Task: estimate the r²SCAN result for Si substituting for C in Ti2CGe MAX phase (P63/mmc) (25% Si).
Answer: cell parameter a 3.076 Å, lattice parameter c 13.68 Å, average distance from the dopant site to its 6 nearest neighbors 2.647 Å and relative change in volume per atom 5.139 %

Task: estimate the GGA-PBEsol result for the (10-10) face of ReSiZr (P-62m, hexagonal) (18.0 Å thick film).
Answer: average nearest-neighbor distance 2.567 Å, vertical distance between the film's topmost and bottommost nuclei 16.59 Å and minimum interatomic distance 2.423 Å

Task: estimate the DFT-LDA result for the (10-10) face of GaN3Sc2 (P-3m1, trigonal) (8.2 Å thick film) (remark: doubtful: it includes the strain energy of another functional's geometry).
Answer: surface energy γ 2.9 J/m2

Task: estimate the HSEsol result for a sheet of W2MoS5Se (Cm) (2 layers) (remark: doubtful).
Answer: valence band maximum below the vacuum level 6.0 eV

Q: What does r2SCAN+SOC give for a Hf(Ti) center (14-fold site) in NbTi5 (P6/mmm, hexagonal) (site fraction 1/30) (remark: doubtful: it includes the strain energy of another functional's geometry)?
A: The ΔE_sub is 0.1 eV.

Q: What does PBE+D4 give for MgCd3O4 (Pm-3m) (remark: doubtful: it includes the strain energy of another functional's geometry)?
A: The enthalpy of formation is -1.4 eV atom⁻¹.

Task: estimate the PET-OMat-S (machine-learned potential) result for a neutral Si(i) center in Si2TiZr (Pmn21, orthorhombic) (32-atom cell, chemical potentials of the pure elements).
Answer: ΔE_f 3.4 eV

Q: What does GGA-PBE give for Al4As3P (P-43m, cubic)?
A: The harmonic average of the effective mass of holes over crystal directions is 0.255 m0, the isotropic shear modulus μ (Hill approximation) is 41.52 GPa, the polycrystalline Young's modulus (Hill) is 104.2 GPa, the largest normal-mode wavenumber at the simulation cell's Brillouin-zone center is 384.8 cm-1, the mixing energy relative to AlAs and AlP in the F-43m structure is 5.929 meV atom⁻¹ and the Poisson's ratio (Hill) is 0.255.

Q: What does GGA-PBE give for Mn substituting for Fe in FeTeSe (Pmn21) (12.5% Mn)?
A: The cell parameter a is 3.751 Å, the b-axis length is 5.050 Å, the lattice parameter c is 6.047 Å, the average distance from the dopant site to its 6 nearest neighbors is 2.500 Å and the relative change in volume per atom is 0.660 %.

Task: estimate the r²SCAN result for the (10-10) face of wurtzite MgS (10.5 Å thick film).
Answer: surface energy γ 0.6 J/m2

Q: What does GGA-PBEsol give for a neutral Ge(Sn) center in Ge7Sn (Pmn21, orthorhombic) (32-site supercell, μ_Ge at the Ge-rich limit)?
A: The ΔE_f is 0.3 eV.

Task: estimate the DFT-LDA result for AsCs8I4Mg4Sb3 (P1, triclinic).
Answer: enthalpy of formation -0.9 eV atom⁻¹

Q: What does DFT-LDA give for Cr substituting for Nb in NbP (P-6m2) (under +1.5% of biaxial strain in the (0001) plane, 25% Cr)?
A: The mean density of states in a window of roughly ±0.4 eV centred on E_F is 0.434 states/eV per atom.

Q: What does DFT-LDA give for Si4Ge3Sn (P3m1)?
A: The mean density of states in a window of roughly ±0.4 eV centred on E_F is 0.096 states/eV per atom.

Task: estimate the GGA-PBEsol result for the (001) surface of HfTa2C3 (Cmcm) (9.0 Å film).
Answer: mean density of states in a window of roughly ±0.2 eV centred on E_F 0.216 states/eV per atom

Task: estimate the r²SCAN result for a neutral V(O) center (next to 6 Zn) in MgO4Zn3 (Pm-3m, cubic) (32-atom supercell).
Answer: mean radial displacement of the defect's first coordination shell (positive outward) -0.078 Å and maximum host-atom displacement Δr_max 0.078 Å

In the lab, bulk SeZn (wurtzite, P63mc) shows a band gap of 2.8 eV (0 K, direct).
Q: What does HSE06@PBE give for the (10-10) face of hexagonal SeZn (13.8 Å thick film)?
A: The calculated E_g is 2.7 eV.

Task: estimate the GGA-PBEsol result for Al2P3Sc (P-6m2, hexagonal).
Answer: cell parameter a 3.595 Å, lattice parameter c 8.969 Å, density 3.173 g/cm^3, average nearest-neighbor distance 2.528 Å and minimum interatomic distance 2.495 Å

Q: What does GGA-PBE give for the (100) surface of PtIrGeSi (Pmn21) (5.4 Å film) (remark: doubtful: it includes the strain energy of another functional's geometry)?
A: The surface energy γ is 1.7 J/m2.

Q: What does GGA-PBE give for the (100) face of IrSi2Ta (Pmn21, orthorhombic) (4.1 Å thick film)?
A: The average nearest-neighbor distance is 2.478 Å, the vertical distance between the film's topmost and bottommost nuclei is 2.608 Å and the minimum interatomic distance is 2.416 Å.

Task: estimate the PBE+D3(BJ) result for antiperovskite Ca3OPb (remark: doubtful).
Answer: longitudinal sound speed in the polycrystalline material 4.797 km s⁻¹, speed of sound (shear waves, polycrystal) 2.994 km s⁻¹ and Debye temperature from elastic constants 349.3 K

Q: What does GGA-PBEsol give for GePt2Si (Pmc21, orthorhombic)?
A: The enthalpy of formation is -0.6 eV atom⁻¹.

Q: What does PET-OMat-S+D3(BJ) (machine-learned potential) give for a sheet of BiSbI6 (R3) (3 layers)?
A: The energy of cleavage is 0.2 J/m2.

Task: estimate the r²SCAN result for Ge substituting for Si (10-fold site) in CoNiSi4 (R-3m) (1 in 16).
Answer: ΔE_sub 0.8 eV